formula  case  method  remark  E<sub>TS</sub> − E(separated reactants) [eV]  E<sub>a</sub> from the adsorbed state [eV]  change in transition-state energy due to the inhibitor (inhibited − uninhibited, most favorable site on each) [eV]
methylated amorphous SiO<sub>2</sub> with 2.8 × 10¹⁴ Si-CH<sub>3</sub>/cm² and 1.4 × 10¹⁴ OH/cm² (SiOCH model)  reaction Co(CO)3(NO) → Co(CO)2(NO)* + CO at a full inhibitor layer of (dimethylamino)trimethylsilane (bound by SiMe3(NMe2) + H* → SiC3H9* + C2H7N; 0.7 per nm²), simulation cell cross-section 1.45 nm²  ωB97M-V//r2SCAN+rVV10  not checked against measurements; from a constrained structure, not a true saddle; its electronic state is in doubt; one patch of a glass that a learned potential made; the slab may have a lower form  0.50  1.08  -0.27